{"compound": "cubic In8Ag3Au", "space_group": "Pm-3m, no. 221", "method": "SevenNet-0 (machine-learned potential)", "G_VRH [GPa]": 7.33, "Young's modulus E in the Hill approximation [GPa]": 20.82, "C11 [GPa]": 52.40, "C12 [GPa]": 38.45, "C44 [GPa]": 7.58, "Poisson's ratio from the Hill-averaged bulk and shear moduli": 0.419}
{"compound": "Hf2CrSi2", "space_group": "P4/mbm", "method": "SevenNet-0 (machine-learned potential)", "remark": "doubtful: the cell is unstable against strain in DFT", "G_VRH [GPa]": 55.40, "Young's modulus E in the Hill approximation [GPa]": 148.7, "C11 [GPa]": 210.7, "C12 [GPa]": 122.7, "C13 [GPa]": 133.5, "C33 [GPa]": 213.4}
{"compound": "monoclinic ZnAgNiLa2", "space_group": "P2_1/m, no. 11", "method": "PET-OMat-S (machine-learned potential)", "G_VRH [GPa]": 13.80, "Young's modulus E in the Hill approximation [GPa]": 37.56, "Poisson's ratio from the Hill-averaged bulk and shear moduli": 0.361}
{"compound": "monoclinic Ni6CoFe3", "space_group": "P2_1/m, no. 11", "method": "MEAM (force field)", "G_VRH [GPa]": 80.63, "Young's modulus E in the Hill approximation [GPa]": 210.6, "Poisson's ratio from the Hill-averaged bulk and shear moduli": 0.306, "longitudinal wave velocity of the polycrystalline aggregate [km/s]": 5.835, "shear sound speed (polycrystalline) [km/s]": 3.084, "ΘD (elastic) [K]": 456.9}